Calculated properties

Crystal	Symmetry	Case	Functional	Remark	Volume [Å^3/atom]
Cd3GeN	Pm-3m	-	DFT-HSE06	-	19
Sc3Sb2Se	Immm	-3.6% uniaxial strain along [100]	DFT-HSE06	-	23
IrGe2	Pnnm	-	HSE12s	-	17
ordered MgS0.5Se0.5	R-3m	-	mBEEF	-	19
gallium monoxide	Immm	+1.5% isotropic strain within the (001) plane	GFN1-xTB (tight binding)	doubtful: it relaxed to a cell whose proportions differ from the given one's by over 8%	15
K2CaCdSb2	P-4m2	-	DFT-PBEsol	-	34
ordered Mg0.2Hg0.6Zn0.2Te	R3m	-	DFT-PBEsol	-	33
ordered InSe0.25S0.75	Cm	-0.5% isotropic strain within the (100) plane	DFT (LDA)	-	26
SrMgZnN2	I4mm	-	MS1	-	16
Sn2TiS3Se3	P3m1	-	DFT (LDA)	-	22
ordered As2Se1.5Te1.5	Cm	-2% isotropic strain within the (100) plane	r2SCAN+D3(BJ)	-	25
YCo2NiB	P4/mmm	-	r2SCAN+rVV10	-	12